transition-state theory on r2SCAN+rVV10 gives tris(acetylacetonato)ruthenium adsorbed on Ru(0001) (clean surface) (cell footprint 1.57 nm²) (remark: crowded by its periodic images; the adsorbed molecule has a nearly broken bond) an Arrhenius activation energy of molecular desorption at 250 °C of 4.97 eV, a log10 of the pre-exponential factor for molecular desorption in s⁻¹ at 250 °C of 22.9, a base-10 logarithm of the rate constant for desorption of the intact molecule in s⁻¹ at 150 °C of -36.3, a base-10 logarithm of the rate constant for desorption of the intact molecule in s⁻¹ at 250 °C of -24.9, a base-10 logarithm of the rate constant for desorption of the intact molecule in s⁻¹ at 350 °C of -17.3 and a base-10 logarithm of the rate constant for desorption of the intact molecule in s⁻¹ at 450 °C of -11.8.

transition-state theory on r2SCAN+rVV10 predicts that Mo(CO)6 adsorbed on a full inhibitor layer of octylphosphonic acid (bound by OctPO3H2 → PC8H18O3* + ½ H2; 5.0 per nm²), less one molecule per cell, on bare TiN(100) (1.78 nm² cell) (remark: not checked against measurements; with estimated vibrations) has an Arrhenius activation energy of molecular desorption at 250 °C of 0.48 eV, a log10 of the pre-exponential factor for molecular desorption in s⁻¹ at 250 °C of 16.4, a base-10 logarithm of the rate constant for desorption of the intact molecule in s⁻¹ at 150 °C of 10.7, a base-10 logarithm of the rate constant for desorption of the intact molecule in s⁻¹ at 250 °C of 11.8 and a base-10 logarithm of the rate constant for desorption of the intact molecule in s⁻¹ at 350 °C of 12.5.

transition-state theory on HSE06-D3(BJ)//r2SCAN+rVV10 gives MoO2Cl2 adsorbed on a full inhibitor layer of aniline (bound by aniline → C6H6N* + H*; 1.7 per nm²), less one molecule per cell, on bare amorphous HfO2 (1.19 nm² cell) (remark: not checked against measurements; one patch of a glass that a learned potential made; the reference layer relaxed to a lower form; with estimated vibrations) an Arrhenius activation energy of molecular desorption at 400 °C of 2.48 eV, a base-10 logarithm of the rate constant for desorption of the intact molecule in s⁻¹ at 250 °C of -6.8, a base-10 logarithm of the rate constant for desorption of the intact molecule in s⁻¹ at 400 °C of -1.5 and a base-10 logarithm of the rate constant for desorption of the intact molecule in s⁻¹ at 550 °C of 1.9.

transition-state theory on optB88-vdW//r2SCAN+rVV10 gives HfCl4 adsorbed on a full inhibitor layer of phenol (bound by phenol + OH* → C6H5O* + H2O; 4.1 per nm²), less one molecule per cell, on amorphous SiO2 surface bearing 4.1 OH groups per nm² (cell footprint 1.45 nm²) (remark: not checked against measurements; one patch of a glass that a learned potential made; the slab has a lower form; with estimated vibrations) an Arrhenius activation energy of molecular desorption at 250 °C of 0.64 eV, a base-10 logarithm of the rate constant for desorption of the intact molecule in s⁻¹ at 150 °C of 8.8, a base-10 logarithm of the rate constant for desorption of the intact molecule in s⁻¹ at 250 °C of 10.3 and a base-10 logarithm of the rate constant for desorption of the intact molecule in s⁻¹ at 350 °C of 11.3.

transition-state theory on r2SCAN+rVV10 predicts that tricarbonyl(trimethylenemethane)ruthenium adsorbed on a full inhibitor layer of aniline (bound by aniline → C6H6N* + ½ H2; 2.7 per nm²), less one molecule per cell, on bare W(110) (1.48 nm² cell) (remark: not checked against measurements; with estimated vibrations) has an Arrhenius activation energy of molecular desorption at 250 °C of 3.47 eV, a log10 of the pre-exponential factor for molecular desorption in s⁻¹ at 250 °C of 20.3, a base-10 logarithm of the rate constant for desorption of the intact molecule in s⁻¹ at 150 °C of -21.0, a base-10 logarithm of the rate constant for desorption of the intact molecule in s⁻¹ at 250 °C of -13.1 and a base-10 logarithm of the rate constant for desorption of the intact molecule in s⁻¹ at 350 °C of -7.7.